First-principles data

With r2SCAN on r2SCAN+rVV10 geometries, we obtain for an O atom (bonded to C; O-C 1.14 Å; one of 2 alike) of intact adsorbed Cr(CO)6 on hydroxylated m-HfO<sub>2</sub>(-111) with terminal and bridging OH coverages of 2.3 and 2.3 nm⁻² (coverage 0.76 per nm²) (remark: a bond of the surface opens; less sure, as electrons probably drifted into a level that the hole pulls down) a Bader charge of O (with the core hole, counting its charge) of -0.68 e and an adsorbate's gain of Bader electrons with the core hole (which overstates the charge transfer) of 0.14.